[r²SCAN] AlInAsBi (Pmm2) (remark: without LO-TO splitting): maximum zone-center phonon frequency (no LO-TO splitting) = 313 cm⁻¹
[MACE-MPA-0 (machine-learned potential)] KLu2NbO6 (C2/m): atomic volume = 13.8 Å³ per atom
[HSE06] Cd2SnPbBi4 (I-4, tetragonal): D(E) averaged from about 0.4 eV below to about 0.4 eV above EF = 0.117 states/eV per atom, CdSnBi2–CdPbBi2 mixing energy (I-42d endmembers as reference) = -0.234 meV per atom
[r²SCAN+D3(BJ)] Cu2VTeS3 (Cm, monoclinic): D(E) averaged from about 0.2 eV below to about 0.2 eV above EF = 0.550 states/eV per atom
[r²SCAN] In3AlNP3 (Cm, monoclinic): atomic volume = 21.2 Å³ per atom
[LDA] ReSTe (P-6m2, hexagonal): D(E) averaged from about 0.2 eV below to about 0.2 eV above EF = 0.888 states/eV per atom
[PBEsol] Pt2Ge (I4/mmm, tetragonal): Debye temperature ΘD from the average sound velocity = 247.9 K
[GFN1-xTB (tight binding)] 3R-tungsten diselenide (R3m, rhombohedral) (remark: doubtful: it relaxed to a cell whose proportions differ from the given one's by over 8%): energy relative to the 2H phase = -0.670 meV per atom
[PET-OMat-S (machine-learned potential)] HgIn4Bi4Se (R3m, rhombohedral) (remark: without LO-TO splitting): maximum zone-center phonon frequency (no LO-TO splitting) = 182 cm⁻¹
[PBEsol] Ba3Ti2Te6 (I4/mmm, tetragonal): formation enthalpy = -1.18 eV/atom
[HSE06] CuNb2Sb3 (P-4m2), +1.5% uniaxial strain along [001]: atomic volume = 19.7 Å³ per atom
[r²SCAN] Cu2BeSiS3Se (Cm): theoretical band gap = 1.59 eV
[rVV10] As2SSe2 (C2/m, monoclinic): atomic volume = 24.4 Å³ per atom
[PBEsol] CaCu5-type SrPt5: wavenumber of the lowest-lying optical phonon at the Brillouin zone centre (negative if imaginary) = 63.22 cm⁻¹
[revTPSS] MgScTi (P3m1), on the lattice of MgScZr: D(E) averaged from about 0.2 eV below to about 0.2 eV above EF = 1.166 states/eV per atom, average Fermi velocity = 1.441 10⁵ m/s
[rVV10] hafnium disulphide (P6_3mc, hexagonal): atomic volume = 22.9 Å³ per atom
[HLE17] Ba2Cu2STeSe (Cm, monoclinic) (remark: doubtful): directionally averaged hole effective mass (harmonic mean) = 0.705 m_e
[PET-MAD-S 1.6 (machine-learned potential)] Sn9Si (R3m, rhombohedral), +1% biaxial strain in the (0001) plane: atomic volume = 34.4 Å³ per atom
[PBEsol] Mo2GaC (P-6m2, hexagonal): D(E) averaged from about 0.2 eV below to about 0.2 eV above EF = 0.563 states/eV per atom, average Fermi velocity = 3.770 10⁵ m/s, VRH shear modulus G = 129.6 GPa, VRH Young's modulus = 327.7 GPa, ħω_p (directional average) = 4.542 eV, intraband plasma frequency ωp (E ∥ ab) = 5.098 eV
[r²SCAN] In3GaN2As2 (P3m1, trigonal): formation enthalpy = -0.08 eV/atom
[PBEsol] Ni3In (Pm-3m) (remark: without LO-TO splitting): maximum zone-center phonon frequency (no LO-TO splitting) = 257 cm⁻¹
[PBEsol+U] Cd2Zn2S3Te (P3m1, trigonal): atomic volume = 23.5 Å³ per atom
[PBEsol] Lu4N3 (I4/mmm, tetragonal): D(E) averaged from about 0.2 eV below to about 0.2 eV above EF = 0.278 states/eV per atom, VRH shear modulus G = 114.4 GPa, VRH Young's modulus = 273.3 GPa, C11 = 317.1 GPa, C12 = 66.98 GPa, C13 = 67.48 GPa
[sX-LDA] AuIn2 (I4/mcm, tetragonal): theoretical band gap = 0.00 eV [measured: AuIn2 (Fm-3m): band gap = 0 eV (a metal, no gap)]
[r²SCAN] Zr3InN (Pmmm, orthorhombic): atomic volume = 18.7 Å³ per atom
[r²SCAN+D4] Zn2SSe (I-42d, tetragonal), -0.5% biaxial strain in the (110) plane: strain energy per atom = 0.443 meV per atom, mean in-plane stress σ∥ (positive = tensile) = -0.687 GPa
[optB88-vdW] Sc2S (P4/nmm), -0.75% biaxial strain in the (100) plane: D(E) averaged from about 0.2 eV below to about 0.2 eV above EF = 0.783 states/eV per atom
[HSE06] Mg2CdSnS4 (R3m, rhombohedral), on the lattice of Mg2CdZnS4: theoretical direct band gap = 2.124 eV
[OFR2] RuAl3 (Pmmn), on the lattice of AgAl3: theoretical band gap = 0.00 eV
[r²SCAN] In3Ga3Sb5P (Cm, monoclinic): highest zone-center phonon frequency of the computed cell = 317.8 cm⁻¹, InGaP2–InGaSb2 mixing energy (Cm endmembers as reference) = 38.02 meV per atom
[r²SCAN] cobalt monoxide (P4_2/mmc, tetragonal), on the lattice of CrO: magnetic moment = 1.43 μB/atom
[HSE06] LiLa2FeO6 (R-3, rhombohedral) (remark: not the ground state): a = 5.448 Å, lattice parameter c = 13.05 Å, ρ = 6.484 g/cc, mean NN distance = 1.974 Å